Calculated properties

At the r2SCAN level, a neutral Ir monovacancy in Ir₂TiCaGe (#119) (25-atom host supercell) shows an average outward relaxation of the first-neighbor shell around the defect of 0.017 Å and a maximum atomic displacement in the host lattice of 0.164 Å.

At the r²SCAN+D3(BJ) level, a neutral Zn antisite on the Te site in ZnSb₂Te (#160) (28-atom host supercell) shows an average outward relaxation of the first-neighbor shell around the defect of 0.076 Å and a maximum atomic displacement in the host lattice of 0.287 Å.

According to r2SCAN, a neutral Cu vacancy in CoCu2Al4 (R-3m) (28-atom cell) has an average outward relaxation of the first-neighbor shell around the defect of -0.016 Å and a maximum atomic displacement in the host lattice of 0.066 Å.

According to r2SCAN, a neutral Cs monovacancy in PtRbCsC₂ (#156) (30-atom host supercell) has an average outward relaxation of the first-neighbor shell around the defect of 0.066 Å and a maximum atomic displacement in the host lattice of 0.425 Å.

At the HSE06 level, a neutral Te monovacancy in ZnFr₂Te₂ (#15) (30-atom host supercell) shows an average outward relaxation of the first-neighbor shell around the defect of -0.377 Å and a maximum atomic displacement in the host lattice of 0.544 Å.

At the PBEsol level, a neutral Sn vacancy (5-fold site) in La2Pt4AuSn3 (P-4m2) (30-atom cell) shows an average outward relaxation of the first-neighbor shell around the defect of -0.239 Å and a maximum atomic displacement in the host lattice of 0.395 Å.

According to r2SCAN, a neutral Mo antisite on the As site in ordered MoAs₀.₅P₀.₅ (#187) (36-atom host supercell) has an average outward relaxation of the first-neighbor shell around the defect of 0.078 Å and a maximum atomic displacement in the host lattice of 0.251 Å.

According to r2SCAN, a neutral Pt vacancy (next to 8 Pt, 2 W and 2 Zn) in WPt6Zn (P4/mmm) (32-atom cell) has an average outward relaxation of the first-neighbor shell around the defect of -0.069 Å and a maximum atomic displacement in the host lattice of 0.148 Å.

At the HSE06 level, a neutral Cl vacancy in RbMgCl3 (Pm-3m) (40-atom cell) shows an average outward relaxation of the first-neighbor shell around the defect of -0.043 Å and a maximum atomic displacement in the host lattice of 0.054 Å.

At the r2SCAN level, a neutral Zn vacancy in Zn3Ga2Se6 (R3) (44-atom cell) shows an average outward relaxation of the first-neighbor shell around the defect of -0.381 Å and a maximum atomic displacement in the host lattice of 1.039 Å.

According to PBEsol, a neutral Sn monovacancy (next to 6 Te) in Sn₃Ge₃STe₅ (#1) (24-atom host supercell) has an average outward relaxation of the first-neighbor shell around the defect of -0.087 Å and a maximum atomic displacement in the host lattice of 0.408 Å.

At the r2SCAN level, a neutral Pd vacancy in Mn2Pt9Pd (P4/mmm) (48-atom cell) shows an average outward relaxation of the first-neighbor shell around the defect of -0.057 Å and a maximum atomic displacement in the host lattice of 0.059 Å.

According to r2SCAN, a neutral Sb vacancy (site 1 of 2) in B2PSb (R3m) (32-atom cell) has an average outward relaxation of the first-neighbor shell around the defect of 0.234 Å and a maximum atomic displacement in the host lattice of 0.256 Å.

At the r2SCAN level, a neutral Ge monovacancy (site 5 of 8) in ordered Ge₀.₈Si₀.₂ (#8) (50-atom host supercell) shows an average outward relaxation of the first-neighbor shell around the defect of -0.301 Å and a maximum atomic displacement in the host lattice of 0.394 Å.

At the r2SCAN level, a neutral Co-on-Au antisite (next to 7 Al) in CoAu3Al6 (P3m1) (40-atom cell) shows an average outward relaxation of the first-neighbor shell around the defect of -0.178 Å and a maximum atomic displacement in the host lattice of 0.209 Å.

At the r2SCAN level, a neutral Ga antisite on the Sb site (site 4 of 4) in AlGa₅As₂Sb₄ (#25) (24-atom host supercell) shows an average outward relaxation of the first-neighbor shell around the defect of -0.123 Å and a maximum atomic displacement in the host lattice of 0.147 Å.

According to r2SCAN, a neutral Zn-on-Si antisite in IrRhZnSi (F-43m) (64-atom cell) has an average outward relaxation of the first-neighbor shell around the defect of 0.083 Å and a maximum atomic displacement in the host lattice of 0.102 Å.

According to r2SCAN, a neutral Sn antisite on the Ca site in Sn₂Zn₂Ca (#129) (30-atom host supercell) has an average outward relaxation of the first-neighbor shell around the defect of 0.008 Å and a maximum atomic displacement in the host lattice of 0.047 Å.

At the r2SCAN level, a neutral Zr monovacancy (6-fold site) in Mo₂Zr₂C₃ (#160) (28-atom host supercell) shows an average outward relaxation of the first-neighbor shell around the defect of 0.011 Å and a maximum atomic displacement in the host lattice of 0.132 Å.

At the r2SCAN level, a neutral As monovacancy in ZnCuY₂As₂O₂ (#115) (32-atom host supercell) shows an average outward relaxation of the first-neighbor shell around the defect of -0.132 Å and a maximum atomic displacement in the host lattice of 0.256 Å.

According to PBEsol, a neutral Ir monovacancy (13-fold site) in Ir₆MnTi₅ (#71) (24-atom host supercell) has an average outward relaxation of the first-neighbor shell around the defect of -0.057 Å and a maximum atomic displacement in the host lattice of 0.284 Å.

At the r2SCAN level, a neutral Bi monovacancy in Sr₅Si₂Bi (#140) (32-atom host supercell) shows an average outward relaxation of the first-neighbor shell around the defect of 0.026 Å and a maximum atomic displacement in the host lattice of 0.173 Å.

According to r2SCAN, a neutral N vacancy (next to 3 Ga, 1 In and 2 Sc) in ScInGa2N4 (C2/m) (32-atom cell) has an average outward relaxation of the first-neighbor shell around the defect of 0.009 Å and a maximum atomic displacement in the host lattice of 0.249 Å.

At the r2SCAN level, a neutral Cu-on-Al antisite (next to 2 Al, 4 Cu, 3 Nb and 3 Ta) in TaNbCu2Al2 (Amm2) (36-atom cell) shows an average outward relaxation of the first-neighbor shell around the defect of -0.024 Å and a maximum atomic displacement in the host lattice of 0.059 Å.

According to r2SCAN, a neutral Al monovacancy (5-fold site) in Al₂Cu₂Ca (#129) (30-atom host supercell) has an average outward relaxation of the first-neighbor shell around the defect of -0.234 Å and a maximum atomic displacement in the host lattice of 0.345 Å.

At the r2SCAN level, a neutral Hf vacancy (12-fold site) in Hf6FeNi (C2/m) (32-atom cell) shows an average outward relaxation of the first-neighbor shell around the defect of 0.037 Å and a maximum atomic displacement in the host lattice of 0.217 Å.

At the r²SCAN+D3(BJ) level, a neutral In monovacancy (site 2 of 6) in ordered In₀.₇₅Ga₀.₂₅Se₀.₅S₀.₅ (#156) (48-atom host supercell) shows an average outward relaxation of the first-neighbor shell around the defect of -0.437 Å and a maximum atomic displacement in the host lattice of 1.790 Å.

According to r2SCAN, a neutral Ga antisite on the Sb site in ordered GaAs₀.₇₅Sb₀.₂₅ (#121) (32-atom host supercell) has an average outward relaxation of the first-neighbor shell around the defect of -0.109 Å and a maximum atomic displacement in the host lattice of 0.109 Å.

According to r2SCAN, a neutral N monovacancy in ZnMn₆GeN₂ (#123) (40-atom host supercell) has an average outward relaxation of the first-neighbor shell around the defect of -0.060 Å and a maximum atomic displacement in the host lattice of 0.074 Å.

According to r2SCAN, a neutral Mg monovacancy (site 3 of 5) in SnInMg₁₄ (#123) (32-atom host supercell) has an average outward relaxation of the first-neighbor shell around the defect of -0.035 Å and a maximum atomic displacement in the host lattice of 0.074 Å.

At the r2SCAN level, a neutral Te monovacancy (site 2 of 7) in Zn₄Cd₃Te₇ (#1) (42-atom host supercell) shows an average outward relaxation of the first-neighbor shell around the defect of -0.132 Å and a maximum atomic displacement in the host lattice of 0.963 Å.

According to r2SCAN, a neutral Si vacancy in SrAuSi (P63/mmc) (24-atom cell) has an average outward relaxation of the first-neighbor shell around the defect of 0.157 Å and a maximum atomic displacement in the host lattice of 0.157 Å.